Computed values

formula & symmetry & case & method & min. optical phonon freq. at Γ (imag. as negative) [cm⁻¹] \\
\hline
C4H6N2Te2Ge & Pmmn & at 4 GPa & r²SCAN+D3(BJ) & 33.20 \\